| crystal | space group | case | theory | computed band gap [eV] |
|---|---|---|---|---|
| Ba$_{2}$Cu$_{3}$Se$_{2}$O$_{2}$ (100) surface | #139 | 4.0 Å slab | HSE06 | 0.00 |